optB88-vdW//rev-vdW-DF2 run on the reaction SiH3CH3* → SiH2CH3* + H* on Si-terminated IrSi(011) (axes b < a < c) precovered with 5.1 F per nm², 1.57 nm² cell (remark: the same calculation in rev-vdW-DF2 missed its lab check on clean surfaces' barriers) finished: reverse activation barrier from the separately adsorbed products = 1.53 eV
optB88-vdW//rev-vdW-DF2 run on elementary step SiH3CH3* → CH3* + SiH3* on the Si-terminated tetragonal MoSi2(112) slab bearing 19.4 Mo per nm², surface cell area 1.24 nm² (remark: the same calculation in rev-vdW-DF2 missed its lab check on clean surfaces' barriers; the surface itself rearranges; the layer rearranges into a lower form than its reference; an adsorbed state may be short-lived) finished: reverse activation barrier from the separately adsorbed products = 1.53 eV